Q: What does PET-MAD-S 1.6 (machine-learned potential) give for monoclinic Na2PbGeTe3Se (space group Cm)?
A: The G_VRH is 5.21 GPa, the isotropic Young's modulus in the Voigt–Reuss–Hill (VRH) scheme is 14.48 GPa, the highest Gamma-point phonon wavenumber of the calculated cell is 255.1 cm-1, the mixing energy relative to Na2PbGeSe4 and Na2PbGeTe4 in the Cm structure is -5.540 meV atom⁻¹, the ν_VRH is 0.389 and the polycrystalline longitudinal sound velocity is 2.304 km s⁻¹.

Q: What does SevenNet-l3i5 (machine-learned potential) give for monoclinic SrZrGe2O7 (space group C2)?
A: The bulk modulus is 111 GPa.